Simulation summary

A neutral Sr-site vacancy (VSr) (site 3 of 3) in BaSr₃Zn₂ (C2/m) (36 atoms per supercell, pure elements as reference) was studied in DFT-HSE06 (remark: doubtful: it includes the strain energy of another functional's geometry), where its energy of formation equals 1.11 eV.
the Cd₃Hg₂Se₅(11-20) surface (R3m) (film thickness 8.6 Å) was studied in AM05 (remark: doubtful: it includes the strain energy of another functional's geometry), where its surface formation energy equals 0.29 J m⁻².
Hf at the Ti position (HfTi) in TiBi₄ (C2/c) (1 of 6 replaced) was studied in DFT-r2SCAN, where its density of states within about 0.4 eV of the Fermi energy equals 0.721 states/eV per atom.
Within r2SCAN+rVV10, the (11-20) surface of Ni2CuIn2 (P3m1) (4.2 Å film) is found to have a density of states within about 0.2 eV of the Fermi energy of 0.656 states/eV per atom.
Within DFT-PBEsol, GaAs (P4₂/mnm) is found to have a bulk modulus of 65 GPa. As measured, GaAs (cubic, F-43m) has a bulk modulus of 75 GPa.
Within DFT-HSE06, Se at the P position (SeP) (site 2 of 3) in α-Zn₃P₂ (1 of 16 replaced) is found to have a calculated largest energy gap near the Fermi level of 1.137 eV and a calculated ε(lowest unoccupied) − ε(highest occupied) of 0.000 eV. Experiment gives undoped Zn3P2 (P42/nmc) a band gap of 1.5 eV (300 K, direct).
Within BEEF-vdW, a neutral Ge-site vacancy (VGe) in Ta₅BGe₃ (P6₃/mcm) (36 atoms per supercell, pure elements as reference) (remark: doubtful: it includes the strain energy of another functional's geometry) is found to have an energy of formation of 2.15 eV.
A neutral Cu-site vacancy (VCu) in TlCuSe (P4/nmm) (24 atoms per supercell, pure elements as reference) was studied in DFT-HSE06 (remark: doubtful: it includes the strain energy of another functional's geometry), where its energy of formation equals 0.65 eV.
Within TM, a neutral C vacancy (site 2 of 3) in Sn2Si4C5Ge (P2) (48-atom cell, from the pure elements) (remark: doubtful: it includes the strain energy of another functional's geometry) is found to have an energy of formation of 1.21 eV.
Within DFT-HSE06, the AlBN₂(010) surface (Pc) (film thickness 16.9 Å) is found to have a VBM depth below vacuum of 5.65 eV.
Within MGGAC, a (001) film of RhPt2Bi4 (about 12 Å thick (on the ordered crystal's own axes), with Sn for the outermost Bi) is found to have a density of states within about 0.2 eV of the Fermi energy of 0.529 states/eV per atom.
Zn4P2SbAs5 (Cm) was studied in PET-OMAD-S (machine-learned potential), where its G_VRH equals 27.80 GPa, its E_Hill equals 72.90 GPa, its maximum zone-centre vibrational frequency of the computational cell equals 368.6 cm^-1, its E_mix (ref. Zn₂PSb₃ and Zn₂PAs₃, both Cmc21) equals -1.969 meV/atom, its Poisson's ratio (Voigt–Reuss–Hill average) equals 0.311 and its isotropic aggregate VP equals 4.460 km/s.
P at the S position (PS) (site 5 of 5) in Cd₃Zn₂S₅ (R3m) (dopant: P, 20%) was studied in DFT-PBEsol, where its lattice constant a equals 3.943 Å, its c-axis lattice parameter equals 49.88 Å, its average distance from the dopant site to its 4 nearest neighbors equals 2.420 Å and its volume change per atom equals -0.175 %.
Within BLYP, the NaHF₂(001) surface (Pnnm) (film thickness 5.2 Å) is found to have a VBM depth below vacuum of 7.71 eV.
A neutral Ti-site vacancy (VTi) in Ti₃In (Pm-3n) (periodic cell with 32 atoms) was studied in DFT-r2SCAN, where its average outward movement of the atoms coordinating the defect site equals 0.003 Å and its largest displacement of a host atom equals 0.090 Å.
BaMg₂AuSi (I4mm) was studied in PET-OMat-S (machine-learned potential), where its lowest optical phonon frequency at Γ (imaginary shown as negative) equals 79.46 cm^-1.
Within DFT-r2SCAN, Bi at the Ge position (BiGe) in HfTi₂GeO₈ (Pmm2) (1 of 4 replaced) is found to have a substitution energy of 3.22 eV.
Within DFT-r2SCAN, the CsZnInP₂(110) surface (C2/m) (film thickness 11.9 Å) is found to have a CBM depth below vacuum of 2.23 eV.
Within HISS+SOC, TaMoRuCoRh4 (Amm2) is found to have a density of states within about 0.4 eV of the Fermi energy of 0.428 states/eV per atom.
Within DFT-PBEsol, the CuIn(10-10) surface (P6/mmm) (film thickness 15.3 Å) is found to have a surface formation energy of 1.02 J m⁻².
Within SOGGA11, Mn at the Co position (MnCo) (6-fold site) in Sc₃Co₂In₄ (P-6) (1 of 6 replaced) is found to have a density of states within about 0.4 eV of the Fermi energy of 0.624 states/eV per atom, an electron spin polarization in an energy window around EF of -21.47 %, a total spin magnetic moment of the cell of 3.722 μ_B and a maximum local spin moment of 3.199 μ_B.
Within DFT-r2SCAN, a neutral Al-site vacancy (VAl) in Y₃ZnAl₂ (P4/mmm) (periodic cell with 24 atoms) is found to have a density of states within about 0.4 eV of the Fermi energy of 0.617 states/eV per atom.
Within DFT-PBEsol, a neutral Ga-site vacancy (VGa) (site 2 of 3) in Mg₂PdGa₈ (P4/mmm) (33 atoms per supercell, pure elements as reference) is found to have an energy of formation of 0.73 eV.
Within DFT-PBEsol, InMnVF₆ (P312) is found to have a magnetization M of 0.78 Bohr magnetons per atom.